Computed values

GGA-PBE run on Sn3PbO4, sheet, +0.8% uniaxial strain in its plane, at right angles to a shortest lattice vector (remark: doubtful) finished: electron affinity = 2.53 eV